{"formula": "Sr2FeTaO6", "sg": "P21/c", "xc": "r²SCAN", "total magnetic moment per atom [μB/atom]": 0.00}
{"formula": "VWO4", "sg": "Pbcn", "xc": "r²SCAN+U", "total magnetic moment per atom [μB/atom]": 0.50}
{"formula": "SnVO4", "sg": "Cmmm", "xc": "r²SCAN+U", "total magnetic moment per atom [μB/atom]": 0.17}
{"formula": "Cu2VO3(AsO4)", "sg": "Cm", "xc": "r²SCAN+U", "total magnetic moment per atom [μB/atom]": 0.00}
{"formula": "rhombohedral LaWN3", "xc": "r²SCAN+rVV10", "total magnetic moment per atom [μB/atom]": 0.00}
{"formula": "melilite-type Sr2ZnGe2OS6", "xc": "r²SCAN+rVV10", "total magnetic moment per atom [μB/atom]": 0.00}
{"formula": "LiNbO2", "sg": "P63/mmc", "xc": "vdW-DF3-opt2", "total magnetic moment per atom [μB/atom]": 0.00}
{"formula": "Ga2GeTe", "sg": "I-42d", "xc": "HSE06+D3", "total magnetic moment per atom [μB/atom]": 0.00}
{"formula": "alpha-MnMoO4-type CrVO4", "xc": "r²SCAN", "total magnetic moment per atom [μB/atom]": 0.00}
{"formula": "hexagonal WC", "sg": "P-6m2", "xc": "r²SCAN", "total magnetic moment per atom [μB/atom]": 0.00}
{"formula": "Y3Ag", "sg": "Pnma", "xc": "rev-vdW-DF2", "total magnetic moment per atom [μB/atom]": 0.00}
{"formula": "NaInS2", "sg": "R-3m", "xc": "r²SCAN", "total magnetic moment per atom [μB/atom]": 0.00}
{"formula": "Ga7AlSb8", "sg": "F-43m", "xc": "r²SCAN+rVV10", "total magnetic moment per atom [μB/atom]": 0.00}
{"formula": "Cs2NaInCl6", "sg": "Fm-3m", "xc": "r²SCAN", "total magnetic moment per atom [μB/atom]": 0.00}
{"formula": "Sr2SiSe2S2", "sg": "Ama2", "xc": "r²SCAN+rVV10", "total magnetic moment per atom [μB/atom]": 0.00}
{"formula": "ZnSiF6", "sg": "R-3", "xc": "r²SCAN", "total magnetic moment per atom [μB/atom]": 0.00}
{"formula": "ZnGaSnSb3", "sg": "Imm2", "xc": "r²SCAN", "total magnetic moment per atom [μB/atom]": 0.00}
{"formula": "Ca3N2", "sg": "Ia-3", "xc": "r²SCAN+rVV10", "total magnetic moment per atom [μB/atom]": 0.00}
{"formula": "Na4CuO3", "sg": "Cc", "xc": "r²SCANh", "remark": "the magnetic order is undecided", "total magnetic moment per atom [μB/atom]": 0.12}
{"formula": "Ca3In2Ge3O12 garnet", "xc": "r²SCANh", "total magnetic moment per atom [μB/atom]": 0.00}
{"formula": "Zr4CuGa", "sg": "I422", "xc": "r²SCAN", "total magnetic moment per atom [μB/atom]": 0.00}
{"formula": "CaV4S8", "sg": "Cm", "xc": "r²SCAN", "remark": "the magnetic order is undecided", "total magnetic moment per atom [μB/atom]": 0.46}
{"formula": "Li2Ba6Zn", "sg": "Fmmm", "xc": "LDA", "total magnetic moment per atom [μB/atom]": 0.00}
{"formula": "brownmillerite Ca2Cr2O5", "xc": "r²SCAN+U", "total magnetic moment per atom [μB/atom]": 0.00}
{"formula": "InSn4Bi", "sg": "C2/m", "xc": "r²SCAN", "total magnetic moment per atom [μB/atom]": 0.00}
{"formula": "ThCr2Si2-type SrRh2As2", "xc": "r²SCAN", "total magnetic moment per atom [μB/atom]": 0.00}
{"formula": "DyAuIn", "sg": "P-62m", "xc": "PBEsol", "remark": "4f moments left out", "total magnetic moment per atom [μB/atom]": 0.00}
{"formula": "Sb2TeSe2", "sg": "R-3m", "xc": "r²SCAN+D3", "total magnetic moment per atom [μB/atom]": 0.00}
{"formula": "Na6ZnO4", "sg": "P63mc", "xc": "HSE06", "total magnetic moment per atom [μB/atom]": 0.00}
{"formula": "K2TiF6", "sg": "P-3m1", "xc": "HSE06", "total magnetic moment per atom [μB/atom]": 0.00}
{"formula": "LiInSi2O6 pyroxene", "xc": "HSE06", "total magnetic moment per atom [μB/atom]": 0.00}
{"formula": "anhydrite (CaSO4)", "sg": "Cmcm", "xc": "r²SCAN", "total magnetic moment per atom [μB/atom]": 0.00}